DFT results

Calculations on HCOOH adsorbed on Mo(321) precovered with 3.0 (CH3)3CN per nm² (1.67 nm² cell) with rev-vdW-DF2 (remark: the layer rearranges into a lower form than its reference; the search may have missed a lower arrangement of the layer) yield a shortest bond from adsorbate O to surface Mo of 2.17 Å, a shortest bond from adsorbate C to surface Mo of 2.31 Å, a longest O-C bond length within the adsorbate of 1.46 Å, a C-H bond length within the adsorbate of 1.10 Å and a O-H bond length within the adsorbate of 0.99 Å.